Simulation summary

| crystal | space group | method | remark | result | experiment |
|---|---|---|---|---|---|
| hexagonal Ti₂AlC (0001) on a rhombohedral CsICl₂ (011̄2) substrate | - | r2SCAN+rVV10 | this method failed a lab check: work of separation | work of separation 3.29 J/m² | - |
| PtSSe on Mo0.75W0.25Se2 | - | r2SCAN+rVV10 with HSE06 band edges | this method failed a lab check: barrier for holes | hole barrier from the lower sheet into the upper 0.452 eV | - |
| P63/mmc Mg(10-10) on R-3m B(01-12) | - | r2SCAN+rVV10 | this method failed a lab check: work of separation | work of separation 2.65 J/m² | - |
| Sr3Cu2Sc2O5S2 | I4/mmm | r2SCAN meta-GGA | - | formation energy -2.65 eV per atom | - |
| F-43m InSb(110) on F-43m CdTe(110) | - | r2SCAN+rVV10 with HSE06 band edges | - | valence offset (film less substrate) 0.735 eV; conduction offset (film less substrate) -0.339 eV | the interface of InSb with CdTe: valence band offset 0.87 eV (in size) |
| CaCu5-type ThIr₅ (101̄0) contact on monoclinic HfO₂ (101̄) | - | r2SCAN+rVV10 with HSE06 band edges | this method failed a lab check: a barrier's change between two metals on one substrate | electron barrier 1.62 eV; hole barrier 4.05 eV | - |
| 1L Sb₂Te₃ supported on graphite | - | r2SCAN+rVV10 with HSE06 band edges | this method failed a lab check: a barrier's change between two contacts, against spectra | electron barrier 0.202 eV; hole barrier 0.532 eV | - |
| 1L MoSi₂N₄ supported on Bi (011̄2) | - | r2SCAN+rVV10 | - | unrelaxed work of separation 0.294 J/m²; spacing 3.70 Å; work function of the contact 4.18 eV; change of vacuum level on adding the sheet -0.290 eV | - |
| YOBr/BiClTe vdW heterojunction | - | r2SCAN+rVV10 with HSE06 band edges | - | electron barrier from the lower sheet into the upper 2.26 eV | - |
| α-Ti₃SiC₂ (0001) on a cubic InP (111)B substrate | - | r2SCAN+rVV10 | - | shortest distance across 2.44 Å; interface dipole -0.416 eV | - |
| Ga0.8125Al0.1875N–In0.0625Al0.25Ga0.6875N heterointerface on a (101̄0) Ga0.8125Al0.1875N substrate | - | HSE06 + spin-orbit coupling | this method failed a lab check: barrier for holes | hole barrier from the first layer into the second 0.0264 eV | - |
| tetragonal ThOTe (001) grown on β-SiB₃ (010) | - | r2SCAN+rVV10 with HSE06 band edges | - | valence offset (film less substrate) 0.844 eV; conduction offset (film less substrate) -0.804 eV | - |